Relaxed structures from a DFT study of these cases:
- a 2-atom Fe cluster on α-cristobalite SiO2(101) with 2.4 OSiMe3 and 2.4 OH per nm²
- a single Fe adatom on α-cristobalite SiO2(101) with 2.4 OSiMe3 and 2.4 OH per nm²
- a 3-atom Fe cluster on α-cristobalite SiO2(101) with 2.4 OSiMe3 and 2.4 OH per nm²
- a 4-atom Fe cluster on α-cristobalite SiO2(101) with 2.4 OSiMe3 and 2.4 OH per nm²
- a 5-atom Fe cluster on α-cristobalite SiO2(101) with 2.4 OSiMe3 and 2.4 OH per nm²
- a 6-atom Fe cluster on α-cristobalite SiO2(101) with 2.4 OSiMe3 and 2.4 OH per nm²

They can include metastable forms and reference structures, such as a clean host or a free molecule. Learned potentials proposed many of the starting structures, and made any amorphous part.

A slab (C12Fe2H48O64Si36, net moment 6 μB), relaxed in r2SCAN+rVV10 with the first 40 atoms held:
162
Lattice="12.8567 0 0 -2.0524 12.6918 0 0 0 30.6" pbc="T T F"
H 7.08 2.814 2
H 3.353 5.987 2
H -0.375 9.16 2
H 8.755 12.333 2
H 1.73 0.184 2.474
H 10.859 3.357 2.474
H 7.132 6.53 2.474
H 3.405 9.703 2.474
O 5.86 1.102 3.332
O 2.133 4.275 3.332
O 11.262 7.448 3.332
O 7.535 10.621 3.332
Si 6.589 2.542 3.355
Si 2.862 5.715 3.355
Si -0.866 8.888 3.355
Si 8.264 12.061 3.355
Si 2.254 0.294 3.843
O 9.266 0.518 3.774
Si 11.383 3.467 3.843
O 5.539 3.691 3.774
Si 7.656 6.64 3.843
O 1.812 6.864 3.774
Si 3.929 9.813 3.843
O 10.942 10.037 3.774
O 0 2.816 3.898
O 9.129 5.989 3.898
O 5.402 9.162 3.898
O 1.675 12.335 3.898
Si 5.232 0.017 4.345
O 2.383 1.84 4.29
Si 1.505 3.19 4.345
O 11.512 5.013 4.29
Si 10.634 6.363 4.345
O 7.785 8.186 4.29
Si 6.907 9.536 4.345
O 4.058 11.358 4.29
O 7.806 2.577 4.414
O 4.078 5.75 4.414
O 0.351 8.923 4.414
O 9.48 12.096 4.414
Si 9.104 1.724 4.834
Si 5.376 4.892 4.848
Si 1.648 8.068 4.836
O 10.412 2.67 4.866
O 6.681 5.844 4.865
O 2.956 9.014 4.864
Si 10.781 11.234 4.854
O -0.778 12.198 4.865
O 5.254 0.625 5.841
O 1.531 3.836 5.836
O 10.671 6.995 5.831
O 6.932 10.147 5.847
O 8.888 1.132 6.314
O 5.178 4.296 6.334
O 1.417 7.455 6.304
O 10.621 10.633 6.346
O 0.424 1.935 7.205
O 9.56 5.098 7.237
Si 4.803 0.19 7.334
Si 1.096 3.408 7.328
Si 10.223 6.573 7.322
O 5.837 8.243 7.267
Si 6.479 9.725 7.341
O 2.095 11.41 7.262
O 3.62 6.879 7.646
O 11.064 0.601 7.724
Si 2.138 7.509 7.744
Si 9.56 1.19 7.773
O 7.344 3.759 7.766
Si 5.836 4.33 7.809
Si -1.601 10.666 7.838
O 3.701 1.237 7.881
O 9.127 7.613 7.883
O -0.102 10.085 7.879
O 5.375 10.757 7.913
O -0.008 4.405 7.959
Si 12.559 0.904 8.203
O 6.083 0.261 8.313
O 9.668 2.701 8.341
O 2.355 3.418 8.331
Si 8.841 4.09 8.281
O 11.501 6.612 8.304
Si 5.073 7.223 8.266
O 2.259 9.017 8.296
O -1.528 12.221 8.335
O 5.909 5.844 8.388
O 7.734 9.776 8.351
Si 1.421 10.408 8.355
O 8.686 0.271 8.748
O 1.258 6.612 8.749
O 4.946 3.408 8.785
O 10.312 9.796 8.809
Si 5.28 12.079 8.846
Si 3.597 2.518 8.854
Si -0.104 5.755 8.856
Si 8.976 8.888 8.875
O -0.202 1.485 9.748
O 8.887 4.693 9.783
O 4.978 7.827 9.768
O 1.562 10.999 9.838
H 4.573 8.692 9.886
H 12.274 2.336 9.993
H 8.41 5.508 9.965
H 0.782 11.416 10.329
O 3.32 2.042 10.371
O -0.305 5.401 10.414
O 8.715 8.354 10.36
H -0.019 8.523 10.449
O 5.114 11.683 10.39
H 7.657 2.098 10.596
Fe 1.145 0.237 10.849
H 5.951 1.753 10.894
H 11.146 8.223 10.864
H 3.811 5.065 10.985
C -0.687 8.138 11.225
C 6.951 1.687 11.324
H 6.368 9.902 11.334
H 9.828 0.246 11.36
H 0.893 3.603 11.456
H 5.23 4.142 11.482
H 6.896 6.071 11.453
H 2.239 6.885 11.5
C 4.197 4.382 11.745
Si -0.175 6.422 11.735
Si 5.36 12.622 11.753
Si 3.226 2.796 11.866
Si 8.085 8.184 11.885
H 8.513 5.697 12.091
H 5.649 8.478 12.079
H -0.578 8.806 12.092
C 6.511 9.146 12.106
Fe -0.873 11.269 12.11
H 6.991 2.335 12.204
C 1.409 3.016 12.218
C 7.672 6.388 12.158
C 7.168 12.626 12.214
H 0.919 2.03 12.308
C 1.584 6.571 12.316
H 7.543 11.66 12.549
H 4.21 4.918 12.697
H 10.559 5.631 12.726
H 1.984 5.654 12.742
H 3.241 11.839 12.713
H 9.671 9.814 12.832
H 9.397 0.654 13.018
H 3.455 0.714 13.135
C 11.598 5.681 13.051
H 1.631 7.347 13.087
C 9.352 8.799 13.104
H 6.519 9.651 13.074
C 4.276 11.869 13.059
H 4.991 1.605 13.163
C 3.909 1.707 13.197
H 1.26 3.505 13.184
H 7.24 6.278 13.158
H 10.239 8.169 13.151
H 11.923 4.663 13.278
H 4.587 10.844 13.262
H 11.637 6.259 13.978
H 4.305 12.425 13.999
H 8.917 8.845 14.106
H 3.64 2.132 14.169

A slab (C12Fe2H48O64Si36, net moment 6 μB), relaxed in r2SCAN+rVV10 with the first 40 atoms held:
162
Lattice="12.8567 0 0 -2.0524 12.6918 0 0 0 30.6" pbc="T T F"
H 7.08 2.814 2
H 3.353 5.987 2
H -0.375 9.16 2
H 8.755 12.333 2
H 1.73 0.184 2.474
H 10.859 3.357 2.474
H 7.132 6.53 2.474
H 3.405 9.703 2.474
O 5.86 1.102 3.332
O 2.133 4.275 3.332
O 11.262 7.448 3.332
O 7.535 10.621 3.332
Si 6.589 2.542 3.355
Si 2.862 5.715 3.355
Si -0.866 8.888 3.355
Si 8.264 12.061 3.355
Si 2.254 0.294 3.843
O 9.266 0.518 3.774
Si 11.383 3.467 3.843
O 5.539 3.691 3.774
Si 7.656 6.64 3.843
O 1.812 6.864 3.774
Si 3.929 9.813 3.843
O 10.942 10.037 3.774
O 0 2.816 3.898
O 9.129 5.989 3.898
O 5.402 9.162 3.898
O 1.675 12.335 3.898
Si 5.232 0.017 4.345
O 2.383 1.84 4.29
Si 1.505 3.19 4.345
O 11.512 5.013 4.29
Si 10.634 6.363 4.345
O 7.785 8.186 4.29
Si 6.907 9.536 4.345
O 4.058 11.358 4.29
O 7.806 2.577 4.414
O 4.078 5.75 4.414
O 0.351 8.923 4.414
O 9.48 12.096 4.414
Si 9.103 1.724 4.834
Si 5.379 4.894 4.844
Si 1.648 8.067 4.84
O 10.411 2.67 4.865
O 6.682 5.848 4.864
O 2.953 9.021 4.867
Si 10.776 11.232 4.852
O -0.776 12.191 4.868
O 5.272 0.624 5.838
O 10.677 7.011 5.824
O 6.941 10.185 5.831
O 1.52 3.768 5.869
O 8.869 1.143 6.315
O 5.202 4.3 6.331
O 1.441 7.469 6.321
O 10.588 10.599 6.325
O 9.734 5.028 7.226
O 5.877 8.251 7.198
Si 10.301 6.54 7.32
Si 6.529 9.722 7.323
Si 4.901 0.238 7.357
Si 1.189 3.394 7.414
O 2.157 11.467 7.382
O 11.15 0.646 7.539
O 0.591 1.896 7.459
O 3.667 6.927 7.645
Si 9.638 1.163 7.729
O 7.449 3.816 7.666
Si 5.939 4.368 7.769
Si 2.171 7.514 7.759
O -0.096 10.089 7.766
Si -1.627 10.621 7.81
O 3.831 1.297 7.922
O 9.147 7.493 7.926
O 0.083 4.397 8.036
O 5.43 10.719 7.969
Si 5.138 7.25 8.232
O 6.225 0.293 8.27
Si 12.562 0.853 8.308
O 2.518 3.516 8.331
Si 8.931 4.071 8.258
O 5.987 5.883 8.337
O 11.604 6.637 8.26
O 2.24 9.031 8.332
O 7.81 9.729 8.297
Si 1.39 10.402 8.309
O 9.7 2.651 8.371
O -1.609 12.126 8.385
O 8.838 0.187 8.723
O 5.112 3.443 8.787
O 1.331 6.612 8.784
O 10.376 9.665 8.784
Si 5.384 12.081 8.849
Si 3.74 2.604 8.869
Si -0.043 5.768 8.893
Si 9.006 8.807 8.871
O 5.088 7.872 9.727
O 12.218 1.38 9.835
O 8.938 4.691 9.754
H 4.753 8.766 9.845
O 1.34 11.042 9.826
H 11.667 2.171 9.902
H 8.494 5.53 9.91
O 3.569 2.102 10.408
O -0.31 5.49 10.448
O 8.704 8.337 10.366
H 0.046 8.47 10.407
O 5.151 11.754 10.4
H 7.791 2.132 10.482
H 0.858 10.538 10.497
Fe 2.622 0.321 10.553
H 3.602 5.163 10.697
H 11.202 8.344 10.84
H 6.075 1.927 10.852
C 7.083 1.799 11.247
C -0.643 8.219 11.222
H 5.095 4.394 11.256
H -0.701 12.183 11.343
H 9.881 0.138 11.411
Fe 0.824 1.165 11.433
H 6.832 6.109 11.41
H 6.402 9.963 11.35
C 4.053 4.596 11.518
H 0.808 3.735 11.602
Si 7.441 0.04 11.745
Si -0.228 6.488 11.788
H 2.213 6.915 11.761
Si 3.155 2.985 11.885
Si 8.061 8.181 11.892
H 5.626 8.536 12.04
H -0.498 8.945 12.028
H 7.2 2.477 12.097
H 8.421 5.681 12.079
C 7.599 6.394 12.138
C 6.504 9.18 12.102
C 1.361 2.972 12.156
C 7.175 12.653 12.271
H 4.049 5.244 12.396
C 1.483 6.576 12.499
H 10.444 5.679 12.629
H 7.465 11.704 12.721
H 3.18 12.153 12.665
H 1.81 5.613 12.889
H 9.638 9.805 12.874
H 9.431 0.75 13.001
C 11.461 5.732 13.017
C 4.212 12.07 13.019
H 5.11 2.015 13.094
H 7.141 6.28 13.126
H 10.23 8.162 13.119
C 9.334 8.78 13.106
H 6.501 9.659 13.083
H 1.137 3.055 13.228
H 11.794 4.711 13.222
H 4.419 11.016 13.21
C 4.053 2.176 13.302
H 1.478 7.297 13.322
H 3.601 1.222 13.575
H 11.442 6.276 13.964
H 4.281 12.608 13.966
H 8.912 8.777 14.114
H 3.985 2.842 14.168

A slab (C12Fe2H48O64Si36, net moment 6 μB), relaxed in r2SCAN+rVV10 with the first 40 atoms held:
162
Lattice="12.8567 0 0 -2.0524 12.6918 0 0 0 30.6" pbc="T T F"
H 7.08 2.814 2
H 3.353 5.987 2
H -0.375 9.16 2
H 8.755 12.333 2
H 1.73 0.184 2.474
H 10.859 3.357 2.474
H 7.132 6.53 2.474
H 3.405 9.703 2.474
O 5.86 1.102 3.332
O 2.133 4.275 3.332
O 11.262 7.448 3.332
O 7.535 10.621 3.332
Si 6.589 2.542 3.355
Si 2.862 5.715 3.355
Si -0.866 8.888 3.355
Si 8.264 12.061 3.355
Si 2.254 0.294 3.843
O 9.266 0.518 3.774
Si 11.383 3.467 3.843
O 5.539 3.691 3.774
Si 7.656 6.64 3.843
O 1.812 6.864 3.774
Si 3.929 9.813 3.843
O 10.942 10.037 3.774
O 0 2.816 3.898
O 9.129 5.989 3.898
O 5.402 9.162 3.898
O 1.675 12.335 3.898
Si 5.232 0.017 4.345
O 2.383 1.84 4.29
Si 1.505 3.19 4.345
O 11.512 5.013 4.29
Si 10.634 6.363 4.345
O 7.785 8.186 4.29
Si 6.907 9.536 4.345
O 4.058 11.358 4.29
O 7.806 2.577 4.414
O 4.078 5.75 4.414
O 0.351 8.923 4.414
O 9.48 12.096 4.414
Si 9.101 1.719 4.837
Si 1.654 8.072 4.827
O 10.407 2.673 4.868
Si 5.372 4.887 4.851
O 6.678 5.843 4.865
O 2.956 9.022 4.864
Si 10.777 11.236 4.852
O -0.775 12.192 4.866
O 5.305 0.684 5.817
O 6.965 10.164 5.836
O 1.513 3.818 5.853
O 10.639 6.924 5.867
O 8.895 1.062 6.29
O 5.136 4.287 6.328
O 1.479 7.472 6.31
O 10.603 10.636 6.343
O 2.208 11.393 7.104
Si 4.917 0.168 7.292
O 0.504 1.924 7.31
O 6.158 8.151 7.299
Si 6.661 9.683 7.346
Si 1.193 3.377 7.377
Si 10.329 6.545 7.413
O 7.42 3.733 7.476
O 9.706 5.07 7.525
O 3.81 7.033 7.537
O 11.145 0.536 7.606
Si 9.633 1.097 7.721
Si 5.92 4.266 7.747
Si 2.303 7.559 7.69
O -0.02 10.108 7.668
Si -1.519 10.695 7.785
O 3.805 1.131 7.955
O 9.298 7.614 8.032
O 5.48 10.592 7.984
O 0.159 4.388 8.128
O 11.735 6.659 8.233
Si 1.477 10.433 8.181
O 6.206 0.146 8.255
Si 12.584 0.871 8.261
O 9.695 2.602 8.287
O 2.533 3.394 8.275
Si 8.8 3.968 8.318
Si 5.258 7.201 8.251
O 2.314 9.057 8.29
O 7.965 9.842 8.275
O -1.436 12.216 8.337
O 5.939 5.754 8.385
O 8.802 0.136 8.71
O 1.518 6.589 8.714
O 5.117 3.288 8.759
Si 0.103 5.831 8.841
Si 5.386 11.97 8.833
Si 3.728 2.473 8.861
Si 9.15 8.951 8.927
O 10.526 9.803 8.853
O 5.119 7.827 9.748
O 1.506 11.105 9.657
H 1.128 11.985 9.75
O 12.455 1.426 9.781
O 8.382 4.317 9.802
H 4.951 8.774 9.813
H 11.908 2.204 9.93
O 3.421 2.044 10.372
H 10.143 6.332 10.39
O 5.178 11.617 10.388
O -0.009 5.756 10.496
O 8.795 8.633 10.453
H 7.63 2.066 10.61
H 0.266 8.646 10.639
H 2.814 4.978 10.654
H 2.017 8.667 10.758
H 6.016 1.624 11.161
Fe 9.244 5.068 11.205
H 3.547 6.456 11.256
C 1.11 8.338 11.263
H 7.917 11.674 11.346
H 9.95 0.739 11.373
C 7.076 1.587 11.421
H 1.046 3.498 11.441
C 2.777 5.71 11.463
Fe 11.162 6.046 11.61
Si 1.103 6.508 11.569
H -0.212 12.305 11.625
Si 5.618 12.543 11.708
Si 2.871 1.851 11.919
H -1.442 9.53 11.88
C 7.484 12.541 11.852
H 0.41 1.986 12.059
H 10.603 4.412 12.084
Si 9.132 8.568 12.065
H 1.494 12.14 12.07
C 2.64 0.032 12.242
C 1.226 2.701 12.163
H 1.034 8.895 12.201
H 10.214 10.78 12.188
H 7.225 2.209 12.309
H 3.03 5.196 12.391
C 10.51 9.76 12.448
H 8.53 6.31 12.479
C 9.549 6.81 12.555
H 6.728 8.437 12.559
H 4.621 3.445 12.692
H 7.308 10.084 12.819
H 7.825 12.534 12.891
C 7.558 9.032 12.951
C 4.149 2.545 13.092
H 3.691 11.83 13.069
H 1.172 3.13 13.165
C 0.289 6.198 13.233
C 4.776 11.754 13.17
H 4.942 1.823 13.293
H 5.029 10.695 13.253
H 0.292 12.58 13.286
H -0.702 6.67 13.376
H 0.211 5.147 13.506
H 10.765 9.748 13.511
H 9.768 6.713 13.627
H 3.685 2.801 14.048
H 0.915 6.7 13.979
H 7.637 8.837 14.023
H 5.062 12.242 14.104

A slab (C12Fe2H48O64Si36, net moment 6 μB), relaxed in PBEsol with the first 40 atoms held:
162
Lattice="12.8567 0 0 -2.0524 12.6918 0 0 0 30.6" pbc="T T F"
H 7.08 2.814 2
H 3.353 5.987 2
H -0.375 9.16 2
H 8.755 12.333 2
H 1.73 0.184 2.474
H 10.859 3.357 2.474
H 7.132 6.53 2.474
H 3.405 9.703 2.474
O 5.86 1.102 3.332
O 2.133 4.275 3.332
O 11.262 7.448 3.332
O 7.535 10.621 3.332
Si 6.589 2.542 3.355
Si 2.862 5.715 3.355
Si -0.866 8.888 3.355
Si 8.264 12.061 3.355
Si 2.254 0.294 3.843
O 9.266 0.518 3.774
Si 11.383 3.467 3.843
O 5.539 3.691 3.774
Si 7.656 6.64 3.843
O 1.812 6.864 3.774
Si 3.929 9.813 3.843
O 10.942 10.037 3.774
O 0 2.816 3.898
O 9.129 5.989 3.898
O 5.402 9.162 3.898
O 1.675 12.335 3.898
Si 5.232 0.017 4.345
O 2.383 1.84 4.29
Si 1.505 3.19 4.345
O 11.512 5.013 4.29
Si 10.634 6.363 4.345
O 7.785 8.186 4.29
Si 6.907 9.536 4.345
O 4.058 11.358 4.29
O 7.806 2.577 4.414
O 4.078 5.75 4.414
O 0.351 8.923 4.414
O 9.48 12.096 4.414
Si 9.104 1.722 4.847
O 10.417 2.67 4.885
Si 5.377 4.89 4.86
O 6.688 5.843 4.882
Si 1.654 8.064 4.854
O 2.959 9.023 4.881
Si 10.782 11.236 4.867
O -0.767 12.193 4.881
O 5.3 0.673 5.827
O 1.542 3.798 5.858
O 10.673 6.977 5.851
O 6.916 10.131 5.87
O 8.848 1.13 6.329
O 5.154 4.289 6.349
O 1.455 7.465 6.343
O 10.599 10.666 6.377
O 1.946 11.535 7.166
Si 4.741 0.284 7.289
O 0.312 1.995 7.309
O 9.439 5.157 7.279
Si 10.156 6.613 7.346
O 5.736 8.292 7.324
Si 1.037 3.446 7.359
Si 6.428 9.752 7.377
O 10.991 0.559 7.763
Si 9.517 1.221 7.798
O 3.655 1.374 7.78
O 7.283 3.719 7.837
Si 5.796 4.368 7.839
Si 2.096 7.588 7.831
O 9.079 7.719 7.833
O -0.03 4.553 7.871
O 3.566 6.928 7.893
Si -1.685 10.764 7.898
O 5.337 10.845 7.909
O -0.178 10.164 7.982
Si 12.451 0.969 8.346
O 9.669 2.746 8.332
Si 8.781 4.108 8.331
O 2.222 9.151 8.271
Si 1.365 10.514 8.285
O 5.943 0.277 8.374
O 2.259 3.475 8.427
O 5.933 5.891 8.369
O 11.382 6.65 8.403
Si 5.07 7.276 8.417
O 7.655 9.817 8.437
O -1.591 12.294 8.435
O 8.569 0.387 8.811
O 1.127 6.788 8.843
Si 3.537 2.577 8.868
O 4.864 3.51 8.854
Si -0.169 5.815 8.887
Si 8.929 8.925 8.915
O 10.241 9.885 8.882
Si 5.197 12.143 8.863
O 12.369 1.587 9.849
O 1.629 11.184 9.783
H 12.08 2.51 9.944
O 8.838 4.661 9.859
O 5.173 7.836 9.92
H 1.336 12.106 9.939
H 8.267 5.413 10.097
O 3.336 1.905 10.326
O -0.327 5.29 10.409
O 8.756 8.331 10.398
H 4.435 8.385 10.393
O 4.982 11.77 10.451
H 7.546 2.276 10.607
H 0.123 8.352 10.914
Fe 3.294 10.324 10.908
H 11.203 8.098 10.959
H 5.927 1.788 11.16
H 6.575 6.257 11.205
H 6.346 9.815 11.204
H 7.879 11.903 11.229
H 9.892 0.984 11.261
C 6.995 1.784 11.423
C -0.713 7.932 11.504
H 0.859 3.387 11.588
Si 7.633 0.063 11.739
H 3.765 4.705 11.656
C 9.502 0.079 11.75
Si 3.079 2.326 11.936
Si -0.344 6.144 11.859
H 2.104 6.481 11.927
Si 8.041 8.14 11.898
H 0.697 1.664 11.999
H 8.056 5.62 12.043
C 7.307 6.428 12.014
Fe 2.874 8.718 12.049
H 5.142 3.694 12.143
C 1.261 2.582 12.222
C 6.747 9.44 12.156
H 7.131 2.401 12.327
C 4.067 3.865 12.301
H -0.755 8.507 12.443
H 10.286 5.215 12.458
H 1.175 12.62 12.615
C 1.347 6.118 12.655
H 5.882 9.048 12.716
H 7.171 10.283 12.72
H 9.874 0.064 12.788
C 11.283 5.237 12.926
H 4.748 0.784 12.967
C 3.653 0.884 12.963
H 1.672 5.134 13.021
H 6.74 6.365 12.96
H 11.617 4.193 13.052
H 9.846 9.319 13.145
C 9.321 8.355 13.238
H 3.886 11.59 13.168
H 1.084 2.852 13.277
H 3.923 4.183 13.347
H 10.071 7.551 13.257
C 4.879 12.057 13.317
H 1.346 6.817 13.511
H 5.528 11.271 13.731
H 11.193 5.685 13.928
H 3.33 1.023 14.009
H 6.837 0.17 14.067
H 8.795 8.352 14.208

A slab (C12Fe2H48O64Si36, net moment 6 μB), relaxed in rev-vdW-DF2 with the first 40 atoms held:
162
Lattice="12.8567 0 0 -2.0524 12.6918 0 0 0 30.6" pbc="T T F"
H 7.08 2.814 2
H 3.353 5.987 2
H -0.375 9.16 2
H 8.755 12.333 2
H 1.73 0.184 2.474
H 10.859 3.357 2.474
H 7.132 6.53 2.474
H 3.405 9.703 2.474
O 5.86 1.102 3.332
O 2.133 4.275 3.332
O 11.262 7.448 3.332
O 7.535 10.621 3.332
Si 6.589 2.542 3.355
Si 2.862 5.715 3.355
Si -0.866 8.888 3.355
Si 8.264 12.061 3.355
Si 2.254 0.294 3.843
O 9.266 0.518 3.774
Si 11.383 3.467 3.843
O 5.539 3.691 3.774
Si 7.656 6.64 3.843
O 1.812 6.864 3.774
Si 3.929 9.813 3.843
O 10.942 10.037 3.774
O 0 2.816 3.898
O 9.129 5.989 3.898
O 5.402 9.162 3.898
O 1.675 12.335 3.898
Si 5.232 0.017 4.345
O 2.383 1.84 4.29
Si 1.505 3.19 4.345
O 11.512 5.013 4.29
Si 10.634 6.363 4.345
O 7.785 8.186 4.29
Si 6.907 9.536 4.345
O 4.058 11.358 4.29
O 7.806 2.577 4.414
O 4.078 5.75 4.414
O 0.351 8.923 4.414
O 9.48 12.096 4.414
Si 9.103 1.72 4.851
O 10.42 2.67 4.894
Si 5.376 4.886 4.866
O 6.689 5.843 4.892
Si 1.651 8.061 4.862
O 2.962 9.021 4.892
Si 10.78 11.233 4.874
O -0.765 12.191 4.893
O 5.297 0.672 5.831
O 10.688 6.994 5.845
O 1.548 3.81 5.856
O 6.906 10.139 5.875
O 8.844 1.119 6.331
O 1.436 7.452 6.348
O 5.151 4.268 6.352
O 10.574 10.648 6.38
O 9.433 5.151 7.232
O 1.947 11.512 7.168
Si 4.723 0.278 7.289
O 0.326 1.971 7.28
Si 1.027 3.44 7.35
Si 10.145 6.614 7.328
O 5.712 8.292 7.321
Si 6.405 9.757 7.382
O 11 0.535 7.757
Si 9.527 1.209 7.796
O 3.619 1.365 7.762
O 7.291 3.692 7.841
Si 5.8 4.344 7.843
O -0.067 4.532 7.849
Si 2.081 7.557 7.839
O 9.051 7.715 7.799
O 3.554 6.888 7.884
O -0.188 10.109 7.949
Si -1.692 10.73 7.898
O 5.308 10.844 7.929
Si 12.47 0.947 8.33
O 9.692 2.741 8.327
Si 8.797 4.104 8.308
O 2.22 9.121 8.293
Si 1.35 10.485 8.282
O 5.921 0.29 8.385
O 2.242 3.482 8.433
O 5.944 5.877 8.359
O 11.357 6.64 8.409
Si 5.058 7.251 8.404
O -1.571 12.268 8.43
O 7.629 9.81 8.455
O 8.566 0.387 8.807
O 1.112 6.75 8.85
Si 3.518 2.565 8.863
O 4.858 3.487 8.855
Si -0.197 5.785 8.884
Si 8.906 8.903 8.909
O 10.224 9.865 8.894
Si 5.181 12.158 8.875
O 12.395 1.584 9.828
O 8.868 4.699 9.827
O 1.567 11.172 9.78
H 12.052 2.489 9.927
O 5.149 7.807 9.915
H 1.219 12.073 9.94
H 8.377 5.517 10.018
O 3.314 1.883 10.321
O -0.362 5.236 10.4
O 8.731 8.248 10.373
H 4.431 8.365 10.379
H 7.592 2.361 10.547
O 4.987 11.826 10.478
H 11.129 8.052 10.917
H 0.046 8.263 10.857
Fe 3.299 10.378 10.988
H 5.97 1.865 11.065
H 6.32 9.788 11.105
H 7.922 12.05 11.077
H 9.934 1.118 11.249
H 6.541 6.215 11.255
C 7.028 1.88 11.358
H 3.585 4.799 11.385
C -0.792 7.879 11.464
H 0.765 3.27 11.604
Si 7.68 0.164 11.719
C 9.559 0.178 11.679
Si 3.082 2.408 11.911
H 5.046 3.928 11.889
Si -0.469 6.081 11.858
Si 8.007 8.136 11.886
H 0.767 1.553 12.06
C 3.971 4.046 12.089
H 7.987 5.626 12.148
H 1.982 6.351 12.128
C 7.247 6.435 12.069
C 6.748 9.485 12.069
C 1.252 2.522 12.244
H 7.131 2.522 12.248
Fe 2.893 8.8 12.197
H 10.113 5.167 12.305
H -0.814 8.481 12.385
H 7.218 10.357 12.54
H 3.556 0.084 12.699
H 9.968 0.088 12.698
H 5.905 9.168 12.7
C 11.079 5.165 12.828
C 1.155 6.033 12.787
H 11.393 4.114 12.94
C 3.8 1.105 13.04
H 6.66 6.425 13.003
H 4.89 1.181 13.124
H 3.858 4.455 13.105
H 9.796 9.373 13.096
H 1.409 5.055 13.213
C 9.271 8.417 13.238
H 1.079 2.797 13.297
H 10.017 7.621 13.332
H 3.947 11.877 13.307
C 4.991 12.221 13.357
H 1.101 6.758 13.617
H 5.588 11.378 13.726
H 10.938 5.579 13.837
H 7.104 0.343 14.099
H 3.38 1.219 14.052
H 8.722 8.48 14.193

A slab (C12Fe2H48O64Si36, net moment 6 μB), relaxed in PBEsol with the first 40 atoms held:
162
Lattice="12.8567 0 0 -2.0524 12.6918 0 0 0 30.6" pbc="T T F"
H 7.08 2.814 2
H 3.353 5.987 2
H -0.375 9.16 2
H 8.755 12.333 2
H 1.73 0.184 2.474
H 10.859 3.357 2.474
H 7.132 6.53 2.474
H 3.405 9.703 2.474
O 5.86 1.102 3.332
O 2.133 4.275 3.332
O 11.262 7.448 3.332
O 7.535 10.621 3.332
Si 6.589 2.542 3.355
Si 2.862 5.715 3.355
Si -0.866 8.888 3.355
Si 8.264 12.061 3.355
Si 2.254 0.294 3.843
O 9.266 0.518 3.774
Si 11.383 3.467 3.843
O 5.539 3.691 3.774
Si 7.656 6.64 3.843
O 1.812 6.864 3.774
Si 3.929 9.813 3.843
O 10.942 10.037 3.774
O 0 2.816 3.898
O 9.129 5.989 3.898
O 5.402 9.162 3.898
O 1.675 12.335 3.898
Si 5.232 0.017 4.345
O 2.383 1.84 4.29
Si 1.505 3.19 4.345
O 11.512 5.013 4.29
Si 10.634 6.363 4.345
O 7.785 8.186 4.29
Si 6.907 9.536 4.345
O 4.058 11.358 4.29
O 7.806 2.577 4.414
O 4.078 5.75 4.414
O 0.351 8.923 4.414
O 9.48 12.096 4.414
Si 1.649 8.068 4.847
Si 9.106 1.722 4.85
O 10.418 2.671 4.884
Si 5.378 4.89 4.861
O 6.688 5.845 4.882
O 2.963 9.014 4.882
Si 10.782 11.232 4.864
O -0.772 12.197 4.882
O 10.686 6.986 5.845
O 5.27 0.615 5.857
O 1.522 3.831 5.85
O 6.949 10.148 5.856
O 8.89 1.135 6.343
O 1.392 7.472 6.326
O 5.171 4.302 6.358
O 10.606 10.622 6.358
O 0.435 1.935 7.261
O 9.591 5.085 7.278
Si 10.249 6.566 7.348
O 5.861 8.237 7.28
O 2.108 11.407 7.294
Si 4.824 0.19 7.363
Si 1.112 3.412 7.362
Si 6.503 9.723 7.359
O 3.623 6.888 7.609
O 11.071 0.597 7.76
Si 9.563 1.194 7.812
O 7.352 3.775 7.779
Si 5.839 4.347 7.839
Si 2.141 7.524 7.76
Si -1.595 10.658 7.849
O 3.726 1.251 7.908
O 9.14 7.604 7.907
O -0.096 10.061 7.868
O 5.39 10.754 7.931
O 0.005 4.402 8.023
Si 12.569 0.897 8.258
Si 8.844 4.097 8.331
O 11.524 6.626 8.346
Si 5.06 7.237 8.28
O 6.099 0.256 8.364
O 9.667 2.7 8.405
O 2.384 3.44 8.356
O 5.902 5.86 8.435
O 2.273 9.025 8.352
O 7.755 9.778 8.384
Si 1.413 10.416 8.391
O -1.507 12.211 8.356
O 8.703 0.269 8.808
O 4.971 3.423 8.844
O 1.289 6.618 8.791
Si 3.618 2.527 8.899
Si -0.081 5.764 8.915
Si 8.997 8.877 8.911
O 10.338 9.79 8.852
Si 5.298 12.062 8.895
O -0.21 1.446 9.825
O 8.866 4.695 9.844
O 4.899 7.856 9.777
H 4.476 8.73 9.844
O 1.506 11.019 9.878
H 12.361 2.352 10.041
H 8.477 5.573 9.995
O 3.336 2.043 10.414
O 8.75 8.328 10.401
H 0.676 11.339 10.393
O 5.138 11.616 10.436
O -0.273 5.434 10.49
H 0.151 8.587 10.543
Fe 1.072 0.164 10.94
H 7.71 2.038 10.873
H 11.303 8.283 10.98
H 5.979 1.659 11.061
H 4.051 4.944 11.318
C -0.514 8.194 11.328
H 2.423 6.796 11.366
H 9.872 0.038 11.534
C 6.967 1.568 11.537
H 0.951 3.634 11.582
H 6.378 9.834 11.603
Si 0 6.462 11.802
H 5.374 3.878 11.85
H 7.284 5.93 11.943
H 5.781 8.188 11.888
Si 5.368 12.479 11.863
Si 3.246 2.658 11.976
Si 8.239 8.218 11.986
Fe -0.977 11.157 12.014
C 4.331 4.174 12.052
H 9.051 5.833 12.16
C 1.805 6.54 12.241
H -0.378 8.849 12.215
C 6.537 8.924 12.199
C 1.438 2.979 12.322
H 0.894 2.005 12.362
C 8.152 6.408 12.428
C 7.164 12.437 12.37
H 6.956 2.147 12.475
H 9.687 10.131 12.64
H 2.18 5.6 12.667
H 7.494 11.453 12.732
H 3.237 11.592 12.764
H 3.257 0.443 13.033
H 1.951 7.334 12.993
H 4.299 4.635 13.053
H 10.799 5.823 13.075
C 9.462 9.13 13.066
C 4.279 11.64 13.118
H 9.38 0.471 13.185
H 4.886 1.19 13.164
C 3.806 1.387 13.205
C 11.885 5.785 13.238
H 10.408 8.581 13.175
H 1.315 3.432 13.321
H 6.375 9.17 13.261
H 4.629 10.61 13.283
H -0.695 4.736 13.431
H 8.003 6.305 13.516
H -0.745 6.365 14.148
H 9.043 9.285 14.074
H 4.29 12.164 14.087
H 3.556 1.742 14.22
